Computed values

an extra Na atom in amorphous ZrO2, Fermi level at mid-gap by r²SCAN+rVV10 on r²SCAN geometries (remark: not checked against measurements; a learned potential made the glass) => energetically favoured charge state 1 e
interstitial Sr in amorphous InGaZnO$_{4}$, E$_{F}$ = (E$_{VBM}$ + E$_{CBM}$)/2 by PBEsol on r²SCAN geometries (remark: not checked against measurements; a learned potential made the glass) => energetically favoured charge state 2 e
Al dissolved interstitially in low-k organosilicate glass (SiCOH) with two CH3 groups for every three Si, E$_{F}$ = (E$_{VBM}$ + E$_{CBM}$)/2 by r²SCAN+rVV10 on r²SCAN geometries (remark: not checked against measurements; the glass is a bond-switching model) => energetically favoured charge state 1 e
interstitial K in amorphous Al$_{2}$O$_{3}$, E$_{F}$ = (E$_{VBM}$ + E$_{CBM}$)/2 by r²SCAN+rVV10 on r²SCAN geometries (remark: not checked against measurements; a learned potential made the glass) => energetically favoured charge state 1 e
an extra Mo atom in amorphous HfSiO4, Fermi level at mid-gap by DD-PBE0 on r²SCAN geometries (remark: not checked against measurements; a learned potential made the glass; a higher charge may be more stable) => energetically favoured charge state 2 e
interstitial Ca atom in fluorinated silicate glass (SiOF) containing 7% F, E$_{F}$ = (E$_{VBM}$ + E$_{CBM}$)/2 by DD-PBE0 on r²SCAN geometries (remark: not checked against measurements; the glass is a bond-switching model) => energetically favoured charge state 2 e
an extra K atom in hydrogenated amorphous silicon nitride (SiN:H) with 20% H, Fermi level at mid-gap by HSE06 on r²SCAN geometries (remark: not checked against measurements; the glass is a bond-switching model; the guest binds to a flaw of the glass in some cells) => energetically favoured charge state 1 e
SiC in P6$_{3}$mc, hydrogen interstitial at the 90-degree C-core basal-plane Shockley partial, 4H polytype, Burgers vector 1/3⟨1-100⟩, line along ⟨11-20⟩, glide plane (0001), core structure: glide set, with the double-period reconstruction, one defect per 12.3 Å of line by HSE06 on r²SCAN geometries (remark: not checked against measurements) => equilibrium charge state q at the dislocation core for E$_{F}$ = E$_{VBM}$ + E$_{g}$/2 0.00 e, most stable charge state in the bulk with the Fermi level at mid-gap 1 e, core-site defect level (+1/0) above bulk E$_{v}$ 1.11 eV, core-site defect level (0/-1) above bulk E$_{v}$ 2.05 eV, bulk defect level (+1/-1) above E$_{v}$ 1.77 eV
sp²-bonded a-BN with one extra Mg atom, E$_{F}$ = (E$_{VBM}$ + E$_{CBM}$)/2 by HSE06 on r²SCAN geometries (remark: not checked against measurements; the glass is a bond-switching model; no lower charge was tried) => energetically favoured charge state 0.00 e
interstitial Y in amorphous Si$_{3}$N$_{4}$, E$_{F}$ = (E$_{VBM}$ + E$_{CBM}$)/2 by r2SCAN (remark: not checked against measurements; a learned potential made the glass; the guest binds to a flaw of the glass in some cells) => energetically favoured charge state 1 e
Ge in Fd-3m, Cu interstitial at the 30° Shockley partial dislocation, Burgers vector 1/6⟨112⟩, line along ⟨110⟩, glide plane (111), core structure: glide set, with its core atoms paired along the line, one defect per 16.1 Å of line by HSE06 on r²SCAN geometries (remark: not checked against measurements; an electronic state is unsure) => equilibrium charge state q at the dislocation core for E$_{F}$ = E$_{VBM}$ + E$_{g}$/2 -1 e, most stable charge state in the bulk with the Fermi level at mid-gap 1 e, core-site defect level (+1/-1) above bulk E$_{v}$ 0.31 eV
added indium atom in amorphous SiO$_{2}$ of low density, E$_{F}$ = (E$_{VBM}$ + E$_{CBM}$)/2 by r2SCAN (remark: not checked against measurements; the glass is a bond-switching model) => energetically favoured charge state 1 e